HSE06 predicts that Rb2AgInCl6 double perovskite (Fm-3m, No. 225) has a calculated band gap of 2.37 eV.
HSE06 gives LiAuSi2 (P-6m2, No. 187) a calculated band gap of 0.29 eV.